Simulation summary

## amorphous InGaZnO4 cooled from the melt at 270 K/ps, O atom (bonded to 2 In and 2 Zn; 3.64 Å from the defect) at an O vacancy holding one H (charge -1; as H on metal; the missing O was bonded to 1 In, 1 Ga and 2 Zn; nearest metals Ga at 1.9 Å, In at 2.2 Å, Zn at 2.2 Å, Zn at 2.7 Å and Zn at 3.6 Å)
HSE06 on r2SCAN geometries results
remark: such values missed their lab check; a learned potential made the glass; it may ionize in a larger cell; metals trap two of the electrons, and in HSE06 such forms are almost never as stable as charge +1
quadrupole coupling C_Q of ¹⁷O: -2.63 MHz